Calculated properties

[DFT-r2SCAN] Si3Ge3N8 in Pm: ε(0) = 8
[DFT-PBE] Si₂CGe in P3m1: density of states within about 0.4 eV of the Fermi energy = 0.193 states/eV per atom
[PET-OMat-S (machine-learned potential)] WPtNi in Imm2: volume per atom = 14 Å3/atom
[MACE-MPA-0 (machine-learned potential)] HfZrTiSiO₈ in Imm2: Debye temperature (elastic) = 596.6 K
[HSEsol] PVC₂, 2D sheet: conduction band minimum below the vacuum level = 6.2 eV
[PBE+D3(BJ)] Ta₂Mo₂S₇Te in Cm, As_S center (site 1 of 7), with 14.3% arsenic: density of states within about 0.4 eV of the Fermi energy = 0.489 states/eV per atom
[DFT-PBEsol] FeCoNi in I4mm, (100) surface plane, film thickness 6.1 Å: specific surface energy = 2.7 J m-2
[DFT-PBEsol] Ti₂CN in I4₁/amd, As_N center, site fraction 1/8 (remark: doubtful: it includes the strain energy of another functional's geometry): substitution energy = 5.4 eV